Simulation summary

PBE+D3(BJ) run on Nb1 S2 Se4 Ta1 W1 [Cm], two-dimensional crystal, 1-layer-thick film finished: average nearest-neighbor distance ⟨dNN⟩ = 2.492 Å, vertical height h between the lowest and highest atoms = 3.519 Å, lattice parameter a = 3.344 Å, cell parameter along the b axis = 17.36 Å
DFT (LDA) run on ordered WTe1.25Se0.75, two-dimensional crystal finished: average nearest-neighbor distance ⟨dNN⟩ = 2.606 Å, vertical height h between the lowest and highest atoms = 4.210 Å, lattice parameter a = 6.706 Å, cell parameter along the b axis = 6.953 Å, average distance from Te to its 3 nearest neighbors = 2.750 Å, average distance from Se to its 3 nearest neighbors = 2.542 Å
DFT-r2SCAN run on Al2 As5 Ga1 In2(11-20) slab [R3m], film 4.1 angstroms in thickness finished: average nearest-neighbor distance ⟨dNN⟩ = 2.452 Å, slab thickness d between the centres of the outermost atoms = 2.897 Å, minimum atomic pair distance r_min = 2.382 Å
DFT-PBE run on ordered Ge0.5Si0.5O2(100) slab [P-42_1m], film 4.4 angstroms in thickness finished: average nearest-neighbor distance ⟨dNN⟩ = 1.681 Å, slab thickness d between the centres of the outermost atoms = 3.815 Å, minimum atomic pair distance r_min = 1.632 Å
DFT-PBEsol run on ordered Ga0.5Al0.5N(11-20) slab [P3m1], film 4.7 angstroms in thickness finished: average nearest-neighbor distance ⟨dNN⟩ = 1.842 Å, slab thickness d between the centres of the outermost atoms = 3.240 Å, minimum atomic pair distance r_min = 1.801 Å
DFT-PBE run on beta-NaS(11-20) slab, film 6.8 angstroms in thickness finished: average nearest-neighbor distance ⟨dNN⟩ = 2.460 Å, slab thickness d between the centres of the outermost atoms = 4.519 Å, minimum atomic pair distance r_min = 2.165 Å
DFT (LDA) run on LiZrSiP [P4/nmm], (100) surface, 3.5 Å film finished: average nearest-neighbor distance ⟨dNN⟩ = 2.386 Å, slab thickness d between the centres of the outermost atoms = 2.463 Å, minimum atomic pair distance r_min = 2.357 Å
DFT-PBEsol run on Ge1 Si1 Ti1(001) slab [P2/c], film 4.2 angstroms in thickness finished: average nearest-neighbor distance ⟨dNN⟩ = 2.484 Å, slab thickness d between the centres of the outermost atoms = 3.190 Å, minimum atomic pair distance r_min = 2.421 Å
r2SCAN+D3(BJ) run on Hf2 S3 Se5 Sn2 [Cm], two-dimensional crystal, 1-layer-thick film finished: average nearest-neighbor distance ⟨dNN⟩ = 2.606 Å, vertical height h between the lowest and highest atoms = 3.394 Å, lattice parameter a = 3.742 Å, cell parameter along the b axis = 12.95 Å
DFT-PBE run on Ga2AlAs3 [I-4m2], (100) surface, 8.1 Å film finished: average nearest-neighbor distance ⟨dNN⟩ = 2.472 Å, slab thickness d between the centres of the outermost atoms = 6.635 Å, minimum atomic pair distance r_min = 2.449 Å
DFT-r2SCAN run on monoclinic NaNiO2(100) slab, film 10.1 angstroms in thickness finished: average nearest-neighbor distance ⟨dNN⟩ = 1.974 Å, slab thickness d between the centres of the outermost atoms = 9.401 Å, minimum atomic pair distance r_min = 1.842 Å
DFT-r2SCAN run on trirutile-type MgBi2O6(100) slab, film 7.3 angstroms in thickness finished: average nearest-neighbor distance ⟨dNN⟩ = 2.041 Å, slab thickness d between the centres of the outermost atoms = 6.980 Å, minimum atomic pair distance r_min = 1.976 Å
DFT-PBEsol run on Co2 Ni2 Pt1(11-20) slab [R3m], film 5.1 angstroms in thickness finished: average nearest-neighbor distance ⟨dNN⟩ = 2.366 Å, slab thickness d between the centres of the outermost atoms = 4.106 Å, minimum atomic pair distance r_min = 2.301 Å
DFT-PBEsol run on Au1 Cu1 In1 Li1(110) slab [F-43m], film 4.4 angstroms in thickness finished: average nearest-neighbor distance ⟨dNN⟩ = 2.651 Å, slab thickness d between the centres of the outermost atoms = 3.314 Å, minimum atomic pair distance r_min = 2.567 Å
DFT-PBEsol run on Bi1 Cu1 O1 Te1(100) slab [P4/nmm], film 8.0 angstroms in thickness finished: average nearest-neighbor distance ⟨dNN⟩ = 2.325 Å, slab thickness d between the centres of the outermost atoms = 6.149 Å, minimum atomic pair distance r_min = 2.112 Å
DFT-PBE run on CuPt-ordered GaAlAs2 [R3m], (11-20) surface, 10.2 Å film finished: average nearest-neighbor distance ⟨dNN⟩ = 2.472 Å, slab thickness d between the centres of the outermost atoms = 8.618 Å, minimum atomic pair distance r_min = 2.445 Å
DFT-PBEsol run on Cl1 K1, thin (110)-oriented layer, ca. 9 Å thick, outermost potassium exchanged for cesium finished: average nearest-neighbor distance ⟨dNN⟩ = 3.097 Å, vertical height h between the lowest and highest atoms = 7.266 Å, nearest-neighbour distance from a substitution site to the rest of the slab = 3.133 Å
DFT-PBEsol run on ordered Sc0.5In0.5N(010) slab [Pmmn], film 6.9 angstroms in thickness finished: average nearest-neighbor distance ⟨dNN⟩ = 2.234 Å, slab thickness d between the centres of the outermost atoms = 4.612 Å, minimum atomic pair distance r_min = 2.179 Å
DFT-PBEsol run on Nb1 Ta5(100) slab [P2/m], film 5.7 angstroms in thickness finished: average nearest-neighbor distance ⟨dNN⟩ = 2.663 Å, slab thickness d between the centres of the outermost atoms = 4.131 Å, minimum atomic pair distance r_min = 2.652 Å
DFT-r2SCAN run on S3 Zr1, two-dimensional crystal finished: average nearest-neighbor distance ⟨dNN⟩ = 2.339 Å, vertical height h between the lowest and highest atoms = 5.904 Å, lattice parameter a = 3.649 Å, cell parameter along the b axis = 5.187 Å, average distance from Zr to its 8 nearest neighbors = 2.648 Å
DFT-r2SCAN run on ThCl4 [I41/amd], (110) surface, 9.0 Å film finished: average nearest-neighbor distance ⟨dNN⟩ = 2.691 Å, slab thickness d between the centres of the outermost atoms = 9.207 Å, minimum atomic pair distance r_min = 2.548 Å
DFT-PBE run on Mo1 Ru1(11-20) slab [P-6m2], film 5.5 angstroms in thickness finished: average nearest-neighbor distance ⟨dNN⟩ = 2.590 Å, slab thickness d between the centres of the outermost atoms = 3.793 Å, minimum atomic pair distance r_min = 2.584 Å
DFT-r2SCAN run on ordered HgSe0.8Te0.2(100) slab [I-4m2], film 8.8 angstroms in thickness finished: average nearest-neighbor distance ⟨dNN⟩ = 2.627 Å, slab thickness d between the centres of the outermost atoms = 7.397 Å, minimum atomic pair distance r_min = 2.593 Å
DFT-PBEsol run on Al3 Ir1(111) slab [Pm-3m], film 13.3 angstroms in thickness finished: average nearest-neighbor distance ⟨dNN⟩ = 2.654 Å, slab thickness d between the centres of the outermost atoms = 11.28 Å, minimum atomic pair distance r_min = 2.623 Å
DFT-PBEsol run on ordered Ta0.5Nb0.5C(010) slab [R-3m], film 9.4 angstroms in thickness finished: average nearest-neighbor distance ⟨dNN⟩ = 2.155 Å, slab thickness d between the centres of the outermost atoms = 7.875 Å, minimum atomic pair distance r_min = 2.073 Å
PBE+D3(BJ) run on As1 Au1 Bi1 Cl1 [R3m], two-dimensional crystal, 1-layer-thick film finished: average nearest-neighbor distance ⟨dNN⟩ = 2.748 Å, vertical height h between the lowest and highest atoms = 5.067 Å, lattice parameter a = 3.894 Å
DFT-PBEsol run on Au2 Cu5(100) slab [C2/m], film 4.4 angstroms in thickness finished: average nearest-neighbor distance ⟨dNN⟩ = 2.524 Å, slab thickness d between the centres of the outermost atoms = 3.567 Å, minimum atomic pair distance r_min = 2.416 Å
PBE+D3(BJ) run on 3R-MoSSe, two-dimensional crystal, 2 layers thick finished: average nearest-neighbor distance ⟨dNN⟩ = 2.446 Å, vertical height h between the lowest and highest atoms = 9.400 Å, mean interlayer distance = 6.160 Å
DFT-PBEsol run on Ca1 F2(010) slab [Pnma], film 7.1 angstroms in thickness finished: average nearest-neighbor distance ⟨dNN⟩ = 2.234 Å, slab thickness d between the centres of the outermost atoms = 6.049 Å, minimum atomic pair distance r_min = 2.216 Å
DFT-PBEsol run on SnSiO4 [I-4], (100) surface, 7.9 Å film finished: average nearest-neighbor distance ⟨dNN⟩ = 1.684 Å, slab thickness d between the centres of the outermost atoms = 5.509 Å, minimum atomic pair distance r_min = 1.614 Å
DFT-PBEsol run on Ir2ZnB2 [I4/mmm], (101) surface, 11.5 Å film finished: average nearest-neighbor distance ⟨dNN⟩ = 2.191 Å, slab thickness d between the centres of the outermost atoms = 10.70 Å, minimum atomic pair distance r_min = 2.041 Å
DFT-PBEsol run on Mo1 P1(11-20) slab [P6_3/mmc], film 6.4 angstroms in thickness finished: average nearest-neighbor distance ⟨dNN⟩ = 2.361 Å, slab thickness d between the centres of the outermost atoms = 5.119 Å, minimum atomic pair distance r_min = 2.304 Å